Calculated properties

Calculations on RbRe2O6 (space group Fd-3m) with PET-OMat-S (machine-learned potential) yield a frequency of the lowest Γ-point optical mode (negative values denote imaginary frequencies) of -86.87 cm⁻¹.
With MACE-MPA-0 (machine-learned potential), we obtain for NbV (space group Cmmm) (+2.4% biaxial strain in the (010) plane) a frequency of the lowest Γ-point optical mode (negative values denote imaginary frequencies) of 150.0 cm⁻¹.
Calculations on ordered SnTe0.5S0.5 (space group P4/mmm, no. 123) (constrained to the Pb2TeS lattice) with LDA yield a frequency of the lowest Γ-point optical mode (negative values denote imaginary frequencies) of -120.9 cm⁻¹.
Calculations on ordered Mo0.375W0.625N (space group Cm, no. 8) with PET-OMat-S (machine-learned potential) yield a frequency of the lowest Γ-point optical mode (negative values denote imaginary frequencies) of 79.89 cm⁻¹.
With MACE-MPA-0 (machine-learned potential), we obtain for intermetallic TiNbCo3Al3 (space group R-3m, no. 166) a frequency of the lowest Γ-point optical mode (negative values denote imaginary frequencies) of -68.03 cm⁻¹.
With PBEsol, we obtain for tetragonal lithium indium oxide ((001) plane strained biaxially by +2.4%) a frequency of the lowest Γ-point optical mode (negative values denote imaginary frequencies) of 137.3 cm⁻¹, a mean high-frequency relative permittivity of 4.529 and a zero-frequency electronic refractive index (directional average) of 2.128.
With optB88-vdW, we obtain for BeSeTeZn (space group P3m1, no. 156) (remark: doubtful) a frequency of the lowest Γ-point optical mode (negative values denote imaginary frequencies) of 59.67 cm⁻¹.
As measured, unstrained SiO2 (α-quartz, P3121) has an electronic permittivity of 2.4. Calculations on α-quartz SiO2 (space group P3221) (-1% biaxial strain in the (0001) plane) with PBE yield a frequency of the lowest Γ-point optical mode (negative values denote imaginary frequencies) of 116.3 cm⁻¹ and a mean high-frequency relative permittivity of 2.442.
Calculations on ordered Ge0.25Si0.75 (space group P21/m, no. 11) (at p = 1.5 GPa) with Tersoff (force field) yield a frequency of the lowest Γ-point optical mode (negative values denote imaginary frequencies) of 127.5 cm⁻¹.
Calculations on lithium oxide (space group Fm-3m, no. 225) ((001) plane strained biaxially by +3.6%) with rigid-ion Morse (force field) yield a frequency of the lowest Γ-point optical mode (negative values denote imaginary frequencies) of 438.7 cm⁻¹.
With CHGNet 0.3.0 (machine-learned potential), we obtain for a two-dimensional crystal of tantalum disulfide (strained -0.8% along both in-plane axes) a frequency of the lowest Γ-point optical mode (negative values denote imaginary frequencies) of 148.4 cm⁻¹.
Calculations on O8Si3W (space group Pmm2, no. 25) with MACE-MPA-0 (machine-learned potential) yield a frequency of the lowest Γ-point optical mode (negative values denote imaginary frequencies) of 100.3 cm⁻¹.
With PBE, we obtain for ZrSnS4 (space group Imma) a frequency of the lowest Γ-point optical mode (negative values denote imaginary frequencies) of 10.11 cm⁻¹.
With r2SCAN, we obtain for In4NSb3 (space group P-43m, no. 215) a frequency of the lowest Γ-point optical mode (negative values denote imaginary frequencies) of 46.93 cm⁻¹.
Calculations on scandium aluminate (space group R3, no. 146) with SevenNet-0 (machine-learned potential) yield a frequency of the lowest Γ-point optical mode (negative values denote imaginary frequencies) of 186.6 cm⁻¹.
Calculations on ZrSiO4 (space group F-43m) (-0.5% biaxial strain in the (110) plane) with SevenNet-0 (machine-learned potential) yield a frequency of the lowest Γ-point optical mode (negative values denote imaginary frequencies) of 30.59 cm⁻¹.